First-principles data

At the LDA+SOC level, La₂AsSe [P4/mmm, #123] shows an electronic density of states near the Fermi level (within about 0.2 eV) of 0.388 states/eV per atom and an average Fermi velocity of 6.557 10⁵ m/s.
According to HISS+SOC, Ti2SiSb3 [P-4m2] has an electronic density of states near the Fermi level (within about 0.2 eV) of 0.263 states/eV per atom.
At the r²SCAN level, IrNiCuAl [F-43m] shows an electronic density of states near the Fermi level (within about 0.2 eV) of 0.432 states/eV per atom and an average Fermi velocity of 4.718 10⁵ m/s.
At the AM05 level, Ni₄CdSc [F-43m, #216] shows an electronic density of states near the Fermi level (within about 0.2 eV) of 0.723 states/eV per atom.
According to vdW-DF-cx, MoWTiSi₆ [Fmm2, #42] has an electronic density of states near the Fermi level (within about 0.2 eV) of 0.321 states/eV per atom.
At the MS2 level, Ga3N2As [P3m1] shows an electronic density of states near the Fermi level (within about 0.2 eV) of 0.105 states/eV per atom.
According to HSE, Ru₃CoY₂P₄ [C222, #21] ((001) biaxial strain, ε = +2%) has an electronic density of states near the Fermi level (within about 0.2 eV) of 0.244 states/eV per atom, an E_strain of 13.97 meV/atom and a half-trace of the in-plane stress tensor (compression negative) of 7.222 GPa.
At the GGA-PBEsol level, Rh₂LuCa [P4/mmm, #123] (remark: doubtful) shows an electronic density of states near the Fermi level (within about 0.2 eV) of 0.384 states/eV per atom and an average Fermi velocity of 6.473 10⁵ m/s.
According to HSE, IrTiGeSi [Cmmm, #65] (at the lattice parameters of RuIrGeSi) has an electronic density of states near the Fermi level (within about 0.2 eV) of 0.352 states/eV per atom.
According to GGA-PBEsol, SnAg₄Sb [P4/mmm, #123] (+1.5% biaxial strain parallel to (110), zero out-of-plane strain) has an electronic density of states near the Fermi level (within about 0.2 eV) of 0.334 states/eV per atom, an E_strain of 5.518 meV/atom and a half-trace of the in-plane stress tensor (compression negative) of 2.914 GPa.
At the GGA-PBEsol level, Ta2WSi6 [C222] shows an electronic density of states near the Fermi level (within about 0.2 eV) of 0.306 states/eV per atom, a polycrystalline shear modulus in the Voigt-Reuss-Hill approximation of 154.4 GPa, a Hill Young's modulus E_H of 371.3 GPa, a Poisson's ratio ν_H in the Hill approximation of 0.203, a polycrystalline longitudinal elastic wave velocity v_l of 6.621 km/s and an aggregate shear-wave velocity V_S of 4.044 km/s.
According to GGA-PBEsol, Hf3S [R-3c] has an electronic density of states near the Fermi level (within about 0.2 eV) of 0.629 states/eV per atom.
According to r²SCAN+rVV10, NiHfY [P4/nmm, #129] has an electronic density of states near the Fermi level (within about 0.2 eV) of 0.929 states/eV per atom.
According to LDA+SOC, titanium arsenide [P-6m2, #187] ((0001) biaxial strain, ε = -1%) has an electronic density of states near the Fermi level (within about 0.2 eV) of 1.215 states/eV per atom, a highest spin moment of any atom of 0.382 Bohr magnetons and a maximum on-site orbital magnetic moment (absolute value) of 0.012 Bohr magnetons.
According to BEEF-vdW, TaNbW6 [P4/mmm] has an electronic density of states near the Fermi level (within about 0.2 eV) of 0.382 states/eV per atom.
At the MS-B86bl level, AlInTiY [P4mm, #99] (remark: not the ground state) shows an electronic density of states near the Fermi level (within about 0.2 eV) of 0.496 states/eV per atom, an average Fermi velocity of 3.435 10⁵ m/s, a spin polarization P close to the Fermi level of 4.63 % and a highest spin moment of any atom of 1.023 Bohr magnetons.
According to DFT-LDA, Cu3RhAl4 [Cmmm] has an electronic density of states near the Fermi level (within about 0.2 eV) of 0.203 states/eV per atom.
At the GGA-PBEsol level, DyFe2O6 [P-31m] (remark: doubtful) shows an electronic density of states near the Fermi level (within about 0.2 eV) of 1.090 states/eV per atom and a spin polarization P close to the Fermi level of -17.72 %.
At the LDA (VWN) level, InPt₂Zn [Pmm2, #25] ((010) biaxial strain, ε = -0.5%) shows an electronic density of states near the Fermi level (within about 0.2 eV) of 0.270 states/eV per atom and an average Fermi velocity of 10.63 10⁵ m/s.
At the vdW-DF-C09 level, Al₂Pt₃Sc [P4/mmm, #123] shows an electronic density of states near the Fermi level (within about 0.2 eV) of 0.417 states/eV per atom.
At the optB86b-vdW level, V₄WC₅ [P-6m2, #187] (at the lattice parameters of WMo₄C₅) shows an electronic density of states near the Fermi level (within about 0.2 eV) of 0.732 states/eV per atom, a spin polarization P close to the Fermi level of -16.50 % and a highest spin moment of any atom of 0.637 Bohr magnetons.
According to r²SCAN+SOC, InAgAuPd [I-4m2, #119] (-3.6% biaxial strain parallel to (100), zero out-of-plane strain) has an electronic density of states near the Fermi level (within about 0.2 eV) of 0.333 states/eV per atom, an average Fermi velocity of 10.49 10⁵ m/s, an E_strain of 45.15 meV/atom and a half-trace of the in-plane stress tensor (compression negative) of -12.97 GPa.
According to HISS, Lu₂AsBi [R-3m, #166] ((0001) biaxial strain, ε = -1.2%) has an electronic density of states near the Fermi level (within about 0.2 eV) of 0.105 states/eV per atom, an E_strain of 3.018 meV/atom and a half-trace of the in-plane stress tensor (compression negative) of -1.560 GPa.
At the r²SCAN level, Ca2PdPt [Fm-3m] shows an electronic density of states near the Fermi level (within about 0.2 eV) of 0.223 states/eV per atom, a free-carrier plasma energy averaged over all directions of 3.527 eV and a bulk resistivity × MFP, directional mean of 28.82 10⁻¹⁶ Ω m².
At the r²SCAN level, MoNb₂Hf [P4/mmm, #123] (+4.5% [001]/[100] shear strain) shows an electronic density of states near the Fermi level (within about 0.2 eV) of 1.131 states/eV per atom, an average Fermi velocity of 4.381 10⁵ m/s, an E_strain of 2.806 meV/atom and a shear stress component of 1.396 GPa.
At the GGA-PBEsol level, TiTa4 [R-3m] shows an electronic density of states near the Fermi level (within about 0.2 eV) of 1.507 states/eV per atom, a polycrystalline shear modulus in the Voigt-Reuss-Hill approximation of 54.64 GPa, a Hill Young's modulus E_H of 149.4 GPa, an elastic stiffness c11 of 267.2 GPa, an elastic stiffness c12 of 146.5 GPa and an elastic stiffness c13 of 147.5 GPa.
According to r²SCAN, niobium phosphide [R3m, #160] has an electronic density of states near the Fermi level (within about 0.2 eV) of 0.713 states/eV per atom, an average Fermi velocity of 3.849 10⁵ m/s, a free-carrier plasma energy averaged over all directions of 4.543 eV, an in-plane Drude plasma frequency of 4.582 eV, an intraband plasma energy for polarisation parallel to the c axis of 4.463 eV and a bulk resistivity × MFP, directional mean of 10.25 10⁻¹⁶ Ω m².
According to DFT-LDA, Ga₂AgPd₂ [P-3m1, #164] has an electronic density of states near the Fermi level (within about 0.2 eV) of 0.343 states/eV per atom.
According to PBEsol+SOC, D022 TaNi3 [I4/mmm] has an electronic density of states near the Fermi level (within about 0.2 eV) of 0.380 states/eV per atom.
At the r²SCAN level, Bi₂Ni₂LaBa [P-3m1, #164] shows an electronic density of states near the Fermi level (within about 0.2 eV) of 0.708 states/eV per atom.
At the PBEsol+SOC level, AuCaGe [P-6m2, #187] (at the lattice parameters of BaAuGe) shows an electronic density of states near the Fermi level (within about 0.2 eV) of 0.487 states/eV per atom.
According to WC, WGeSi [Cmmm, #65] has an electronic density of states near the Fermi level (within about 0.2 eV) of 0.175 states/eV per atom.